formula  symmetry  method  mean altermagnetic spin-splitting energy calculated with the HSE06 hybrid functional [eV]
Ag2Mn3(P2O7)2  P-1  a test of r2SCAN+U's magnetic order (no splitting calculated)  0.000